Simulation summary

rhombohedral Cd7HgS7Se (R3m) / DFT (PBEsol) / average volume per atom 25.3 A^3/atom
tetragonal cadmium diarsenide (I4122), biaxially strained by -0.8% in the (100) plane / PET-OMAD-S (machine-learned potential) / strain energy 0.469 meV atom⁻¹ / mean in-plane stress (negative in compression) -0.377 GPa
Na2SiSe3 (Cmc21), +0.5% biaxial strain in the (001) plane / GLLB-SC / calculated energy gap 4.30 eV
C5Cl3MnO5Sn (P21/c), -2% biaxial strain in the (001) plane / HSE06 hybrid DFT (remark: doubtful) / hole effective mass (harmonic mean over directions) 8.388 m₀